[MACE-MPA-0 (machine-learned potential)] Pb2Sn2ZnS5 (R3m) (remark: doubtful: it relaxed to a cell whose proportions differ from the given one's by over 8%): lowest optical phonon at the zone centre (negative if imaginary) = -28.20 cm⁻¹